Relaxed structures from a DFT study of the aqueous cleavage of the In-O bond of [In(OH)3-OSi(OH)3]⁻ (a cluster model of a silicate of In) by HCl; 3 further explicit waters, its parts already together

They can include metastable forms and fragments. Learned potentials proposed many of the starting structures.

The products' complex (1 Cl, 13 H, 1 In, 10 O and 1 Si atoms, charge -1, singlet), relaxed in B3LYP-D4 in a continuum of water:
26
pbc="F F F"
O -1.251 4.216 -1.513
Si -0.818 2.783 -0.831
O 0.266 3.193 0.319
O -2.147 2.07 -0.198
O -0.148 1.829 -1.982
In 0.328 -0.754 1.043
O 0.809 -0.402 -1.02
O -0.233 -2.506 -2.218
O 1.096 1.135 1.66
Cl -0.061 -1.593 3.383
O 0.084 -2.999 0.405
O -1.718 -0.358 0.608
O 2.561 -1.54 1.183
H -1.912 4.197 -2.22
H 0.606 2.415 0.882
H -0.146 -2.999 -0.564
H 0.236 0.953 -1.648
H 0.156 -1.642 -1.882
H 0.954 1.251 2.611
H -2.261 -0.557 1.385
H 3.031 -1.179 1.953
H -0.654 -3.433 0.861
H 1.77 -0.397 -1.143
H -1.14 -2.292 -2.486
H -2.02 1.114 0.131
H 2.614 -2.506 1.281

The reactants' complex (1 Cl, 13 H, 1 In, 10 O and 1 Si atoms, charge -1, singlet), relaxed in B3LYP-D4 in a continuum of water:
26
pbc="F F F"
O -0.82 0.351 2.766
Si 0.523 -0.366 2.154
O 0.701 -1.75 3.044
O 1.871 0.54 2.445
O 0.343 -0.644 0.578
In -0.876 0.435 -0.798
O -1.652 1.428 -2.455
O -1.467 -1.599 -1.676
O -2.414 0.555 0.661
Cl 3.123 1.854 -0.147
O 0.485 -3.028 -0.547
O 1.107 0.329 -2.03
O 0.085 2.413 0.014
H -1.522 0.501 2.061
H 1.562 -2.191 3.004
H 2.284 0.965 1.658
H -2.618 1.453 -2.378
H -1.463 -1.602 -2.647
H -2.927 1.369 0.542
H -0.799 -2.282 -1.386
H 0.527 -2.184 -0.01
H 0.177 -3.711 0.067
H 1.835 0.754 -1.511
H 1.047 0.843 -2.852
H 1.075 2.39 -0.039
H -0.188 3.178 -0.517
